Calculated properties

| crystal | system | theory | remark | initial-state part of the Ti 2p3/2 shift (relative to the substrate's own line) [eV] |
|---|---|---|---|---|
| hydroxylated anatase TiO₂(001) at a terminal OH coverage of 4.7 nm⁻² | surface Ti atom (bonded to 5 O, and to N of the adsorbate; 1.6 Å below the adsorbate-free surface's top heavy atom) beside intact adsorbed aniline, adsorbed at an areal density of 0.78/nm² | r2SCAN ΔSCF on r2SCAN+rVV10 geometries | the real surface's full reconstruction is left out; less sure for a transition metal in a compound | -0.24 |
| clean TiN(100) surface | surface Ti atom (bonded to 5 N, and to O of the adsorbate; 0.3 Å above the adsorbate-free surface's top heavy atom) beside intact adsorbed MoOCl4, adsorbed at an areal density of 0.86/nm² | r2SCAN ΔSCF on r2SCAN+rVV10 geometries | its lab check passed, but had no case like this; partly dissociated, with a bond stretched by over 18%; may be in another magnetic state | 0.30 |